PBEsol run on GaAl3N4 (R-3m), -1% biaxial strain in the (0001) plane finished: volume = 8.4 Å³ per atom
MACE-MPA-0 (machine-learned potential) run on AlGa3N2Sb2 (No. 156) finished: lowest optical phonon at the zone centre (negative if imaginary) = 12.85 cm⁻¹
MS-PBEl run on Cd2K2OSe2 (No. 12), under biaxial strain of -3% in the (010) plane finished: energy relative to the unstrained cell = 8.262 meV/atom, mean in-plane stress, positive in tension = -1.613 GPa
WC run on Zr2TiZn (P4/mmm) finished: density of states within about 0.2 eV of the Fermi level = 1.027 states/eV per atom, mean Fermi velocity = 2.732 10⁵ m/s
PBEsol run on Cd2GeS4 (No. 121) finished: energy of formation = -0.52 eV per atom
N12 run on SrCa3Ag6Al2 (R3m) finished: energy of formation = -0.22 eV per atom
MACE-MPA-0 (machine-learned potential) run on YCuMnGe2 (I-4m2), -1.5% uniaxial strain along [110] finished: volume = 17.4 Å³ per atom
HSE06 run on GaTaO4 (gallium tantalate) (No. 109) finished: energy of formation = -2.53 eV per atom